Formula & Symmetry & Theory & Result \\
\hline
KMg6(P3O10)(P2O7)2 & P21/m & r2SCAN + spin-orbit coupling & magnitude of the valence-band spin splitting 0.00 meV; spin-splitting parameter α of the valence band 0.00 eV Å; CB spin splitting 0.00 meV; spin-splitting coefficient α$_{CB}$ 0.00 eV Å \\
ScZrZn2 & Cmcm & r²SCAN & DOS at the Fermi level 0.63 per eV per atom \\